First-principles data

At the r2SCAN level, the Mössbauer hyperfine parameters of 193Ir in La3Mg3IrAu2 (P-62m) shows an Ir isomer shift relative to Ir metal of 1.66 mm/s.
At the r²SCAN+rVV10 level, the Mössbauer hyperfine parameters of 193Ir in Pd5IrTe12 (C2/m) shows an Ir isomer shift relative to Ir metal of -0.63 mm/s.
According to r2SCAN, the Mössbauer hyperfine parameters of 193Ir in NbCo4Ir (F-43m) has an Ir isomer shift relative to Ir metal of 0.24 mm/s and a quadrupole splitting (QS) at the Ir site of 0.00 mm/s.
According to r2SCAN, the 193Ir Mössbauer spectrum of Nb14RuIr (Cmmm) has an Ir isomer shift relative to Ir metal of 1.49 mm/s.
According to r2SCAN, the Mössbauer hyperfine parameters of 193Ir in Ca2NbIr3 (P6_3/mmc) has an Ir isomer shift relative to Ir metal of 1.48 mm/s.
At the r2SCAN level, the 193Ir Mössbauer spectrum of Y3Ir2Ge4 (C2/m) shows an Ir isomer shift relative to Ir metal of -0.30 mm/s.
At the r2SCAN level, the Mössbauer hyperfine parameters of 193Ir in Sr2Ca6IrPt (Fm-3m) shows an Ir isomer shift relative to Ir metal of 2.57 mm/s and a quadrupole splitting (QS) at the Ir site of 0.00 mm/s.
At the r2SCAN level, the Mössbauer hyperfine parameters of 193Ir in SrCrIrO6 (P312) shows an Ir isomer shift relative to Ir metal of 0.64 mm/s.
According to r2SCAN, the Mössbauer hyperfine parameters of 193Ir in IrCu2Zn8 (Immm) has an Ir isomer shift relative to Ir metal of -0.71 mm/s.
At the r2SCAN level, the Mössbauer hyperfine parameters of 193Ir in SrRhIrSn2 (P4/nmm) shows an Ir isomer shift relative to Ir metal of -0.77 mm/s.
According to r2SCAN, the 193Ir Mössbauer spectrum of AgIrSbO6 (P-31c) has an Ir isomer shift relative to Ir metal of 0.39 mm/s.
According to r2SCAN, the Mössbauer hyperfine parameters of 193Ir in MgHfIr2 (Fm-3m) has an Ir isomer shift relative to Ir metal of 0.45 mm/s and a quadrupole splitting (QS) at the Ir site of 0.00 mm/s.
According to r2SCAN, the Mössbauer hyperfine parameters of 193Ir in Cs2NiIrO6 (P-3m1) has an Ir isomer shift relative to Ir metal of 1.02 mm/s.
According to r2SCAN, the Mössbauer hyperfine parameters of 193Ir in AgGeIrO6 (C2/c) has an Ir isomer shift relative to Ir metal of 0.83 mm/s.
According to r2SCAN, the Mössbauer hyperfine parameters of 193Ir in Y2IrPtIn4 (Amm2) has an Ir isomer shift relative to Ir metal of -0.01 mm/s.
According to r2SCAN, the 193Ir Mössbauer spectrum of Ni2IrPdAl4 (R-3m) has an Ir isomer shift relative to Ir metal of 0.40 mm/s.
According to r2SCAN, the 193Ir Mössbauer spectrum of Ca2IrAl3 (R-3m) has an Ir isomer shift relative to Ir metal of 0.20 mm/s.